Computed values

Q: What does r2SCAN give for ScGa2Sn (space group P4/mmm)?
A: The formation enthalpy is -0.38 eV/atom.

Task: estimate the r²SCAN+rVV10 result for TlI3 (space group R-3m).
Answer: m_e* 0.34 m₀